Computed values

Within DFT-HSE06, BaSiTe3 (space group C2/m) is found to have a mean first-shell distance ⟨R⟩ for the Te site of 2.504 angstrom.